{"compound": "baddeleyite-type hafnia", "system": "nearest-neighbor Sn(Hf)–W(Hf) pair, charge -1, spin 1/2, about C1 symmetry, nucleus: O with 2 Hf at 2.01 to 2.10 Å and 1 Sn at 2.06 Å, 4.61 Å from the atom with the most spin", "method": "r2SCAN on HSE06 geometries", "remark": "this charge is never the stable one; may be spin-contaminated; in a test radical the isotropic part was over 25% off the all-electron value", "¹⁷O A_iso [MHz]": 48.9, "axial component of the ¹⁷O hyperfine tensor, (A∥ − A_iso)/2 [MHz]": 7.58}